compound & system & theory & remark & result \\
\hline
amorphous Ga-Zn-O with Ga:Zn = 1:5 & Zn atom (bonded to 4 O; to 5 O without the defect; 2.64 Å from the defect) at interstitial H (charge -1; as H on metal; nearest metals Zn at 1.8 Å, Zn at 1.8 Å, Zn at 2.6 Å, Zn at 2.8 Å and Zn at 2.8 Å) & LAK on r²SCAN geometries & such values missed their lab check; a learned potential made the glass; usually not the lowest form at this charge; the sign means little, as η is near 1 & ⁶⁷Zn quadrupole coupling constant (C_Q) 28.7 MHz \\
amorphous InGaZnO4 & Zn atom (bonded to 4 O and 1 H; to 5 O without the defect; 1.75 Å from the defect) at an O vacancy with one H 2.6 Å away (charge -1; as H on metal; the missing O was bonded to 1 In, 1 Ga and 1 Zn; the metals nearest to the vacant site are In at 1.5 Å, Ga at 1.6 Å, Ga at 2.6 Å, Ga at 3.5 Å and Ga at 3.6 Å) & HSE06 on r²SCAN geometries & such values missed their lab check; a learned potential made the glass; the structure isn't a minimum in HSE06; metals trap two of the electrons, and in HSE06 such forms are almost never as stable as charge +1 & ⁶⁷Zn quadrupole coupling constant (C_Q) 7.3 MHz \\
amorphous In-Zn oxide (In:Zn = 2:1) & Zn atom (bonded to 4 O at 1.95 to 2.03 Å), defect-free, quenched sample 3 & LAK on r²SCAN geometries & such values missed their lab check; a learned potential made the glass & ⁶⁷Zn quadrupole coupling constant (C_Q) -8.4 MHz \\
amorphous In-Ga-Zn oxide (In:Ga:Zn = 2:1:1) & Zn atom (bonded to 4 O; to 5 O without the defect; 3.02 Å from the defect) at interstitial H (charge -1; as a hydroxyl; nearest metals Zn at 2.4 Å, Zn at 2.4 Å, Ga at 2.8 Å, In at 2.9 Å and Ga at 3.0 Å) & LAK on r²SCAN geometries & such values missed their lab check; a learned potential made the glass; it may ionize in a larger cell; metals trap two of the electrons, and in HSE06 such forms are almost never as stable as charge +1 & ⁶⁷Zn quadrupole coupling constant (C_Q) -19.5 MHz \\
amorphous In-Ga-Zn oxide (In:Ga:Zn = 2:1:3) & Zn atom (bonded to 3 O at 1.89 to 1.93 Å), defect-free, quenched sample 7 & LAK on r²SCAN geometries & such values missed their lab check; a learned potential made the glass & ⁶⁷Zn quadrupole coupling constant (C_Q) 53.0 MHz \\
amorphous Ga-Zn-O with Ga:Zn = 1:1 & Zn atom (bonded to 5 O; to 4 O without the defect; 2.58 Å from the defect) at interstitial H (charge -1; as a hydroxyl; nearest metals Ga at 2.5 Å, Zn at 2.6 Å, Zn at 2.8 Å, Zn at 2.8 Å and Ga at 3.1 Å) & LAK on r²SCAN geometries & such values missed their lab check; a learned potential made the glass; metals trap two of the electrons; includes a lasting rearrangement of the glass & ⁶⁷Zn quadrupole coupling constant (C_Q) 28.4 MHz \\
amorphous In-Ga-Zn oxide (In:Ga:Zn = 2:3:1) & Zn atom (neighbours O at 1.94, 1.95, 2.05 and 2.39 Å; H at 1.67 Å; nearest metal Zn at 2.93 Å; 1.67 Å from the defect) at interstitial H (charge -1; as H on metal; nearest metals Zn at 1.7 Å, Ga at 2.0 Å, In at 2.2 Å, In at 2.3 Å and Zn at 2.9 Å) & LAK on r²SCAN geometries & such values missed their lab check; a learned potential made the glass; usually not the lowest form at this charge; the sign means little, as η is near 1 & ⁶⁷Zn quadrupole coupling constant (C_Q) 15.0 MHz; η$_Q$ 0.94 \\
amorphous In-Ga-Zn-O (In:Ga:Zn = 3:1:2) & Zn atom (bonded to 4 O; 3.94 Å from the defect) at an O vacancy holding two H (charge 0; as two H on metals; the missing O was bonded to 2 In, 1 Ga and 1 Zn; nearest metals In at 2.0 Å, In at 2.2 Å, Ga at 2.3 Å, Zn at 2.8 Å and Ga at 3.3 Å) & HSE06 on r²SCAN geometries & such values missed their lab check; a learned potential made the glass; includes a lasting rearrangement of the glass & ⁶⁷Zn quadrupole coupling constant (C_Q) 14.3 MHz \\